trigonal CdZnSe2 (#156), Te_Se center (next to 3 Cd and 1 Zn), 1 in 16 / r2SCAN meta-GGA / lattice parameter along the a axis 4.173 angstrom / unit-cell parameter c 13.84 angstrom / mean distance between the dopant and its 4 nearest neighbours 2.706 angstrom / volumetric strain based on volume per atom 1.391 %
orthorhombic GeSiO4 (#65), under +1% of biaxial strain in the (001) plane ({001} on the underlying tetragonal axes) / DFT (PBEsol) / lattice parameter along the a axis 6.145 angstrom / b-axis lattice constant 6.202 angstrom / unit-cell parameter c 2.780 angstrom
monoclinic IrPt3Si4 (#6), Ga_Pt center (site 2 of 3), 16.7% Ga / r2SCAN meta-GGA / lattice parameter along the a axis 5.523 angstrom / b-axis lattice constant 3.637 angstrom / unit-cell parameter c 5.971 angstrom / mean distance between the dopant and its 10 nearest neighbours 2.699 angstrom / volumetric strain based on volume per atom 1.265 %
FeAl2B6 (R-3m), Ge substituting for Al, 25% Ge / DFT (PBE) / lattice parameter along the a axis 5.198 angstrom / unit-cell parameter c 9.779 angstrom / mean distance between the dopant and its 12 nearest neighbours 2.434 angstrom / volumetric strain based on volume per atom 3.317 %
trigonal Al2AsP (#156), Cd_Al center (site 5 of 6), 1 in 18 / DFT-LDA / lattice parameter along the a axis 3.919 angstrom / unit-cell parameter c 19.37 angstrom / mean distance between the dopant and its 4 nearest neighbours 2.555 angstrom / volumetric strain based on volume per atom 0.818 %
MnFe2Si (Fm-3m), Cu substituting for Mn, 1 in 8 / DFT (PBEsol) / lattice parameter along the a axis 5.518 angstrom / mean distance between the dopant and its 8 nearest neighbours 2.428 angstrom / volumetric strain based on volume per atom -0.199 %
tetragonal ScTaPd6 (#123), Zr_Sc center, 1 in 4 / DFT (PBEsol) / lattice parameter along the a axis 3.923 angstrom / unit-cell parameter c 7.879 angstrom / mean distance between the dopant and its 12 nearest neighbours 2.800 angstrom / volumetric strain based on volume per atom 0.351 %
monoclinic Sc5AlN6 (#10), Se_N center (site 3 of 4), 1 in 12 / r2SCAN meta-GGA / lattice parameter along the a axis 5.511 angstrom / b-axis lattice constant 3.228 angstrom / unit-cell parameter c 7.883 angstrom / mean distance between the dopant and its 6 nearest neighbours 2.458 angstrom / volumetric strain based on volume per atom 6.545 %